crystal; space group; case; functional; result
Ba2AgSb; Fm-3m, No. 225; (110) facet, d_slab = 11.6 Å; DFT-PBEsol; "mean distance to the closest neighbouring atom 3.436 Å; film thickness (nucleus to nucleus) 8.657 Å; separation of the closest pair of atoms 3.408 Å"
Sn2NBr; Pmn2_1, No. 31; sheet, layer number N = 1; PBE+D3(BJ); "mean distance to the closest neighbouring atom 2.386 Å; vertical distance between the top and bottom atoms 8.610 Å; length of lattice vector a 3.642 Å; b-axis length 4.602 Å"
Hf2ZrTa3N6; P-62m, No. 189; (10-10) facet, d_slab = 9.2 Å; DFT-PBE; "mean distance to the closest neighbouring atom 2.139 Å; film thickness (nucleus to nucleus) 7.652 Å; separation of the closest pair of atoms 2.017 Å"
TaMo; Cmmm, No. 65; (100) facet, d_slab = 4.9 Å; DFT-PBE; "mean distance to the closest neighbouring atom 2.655 Å; film thickness (nucleus to nucleus) 2.900 Å; separation of the closest pair of atoms 2.640 Å"
TaSnSe2S2; Pm, No. 6; sheet, layer number N = 1; PBE+D3(BJ); "mean distance to the closest neighbouring atom 2.533 Å; vertical distance between the top and bottom atoms 3.024 Å; length of lattice vector a 3.603 Å; b-axis length 6.652 Å"
ordered HgSe0.5Te0.5; P3m1, No. 156; (11-20) facet, d_slab = 8.9 Å; DFT-PBEsol; "mean distance to the closest neighbouring atom 2.647 Å; film thickness (nucleus to nucleus) 7.444 Å; separation of the closest pair of atoms 2.587 Å"
PtPdGeSi; Pmn2_1, No. 31; (100) facet, d_slab = 3.6 Å; DFT-PBEsol; "mean distance to the closest neighbouring atom 2.418 Å; film thickness (nucleus to nucleus) 2.880 Å; separation of the closest pair of atoms 2.379 Å"
rutile TiO2; P4_2/mnm, No. 136; (100) facet, d_slab = 11.6 Å; DFT-PBE; "mean distance to the closest neighbouring atom 1.888 Å; film thickness (nucleus to nucleus) 11.22 Å; separation of the closest pair of atoms 1.849 Å"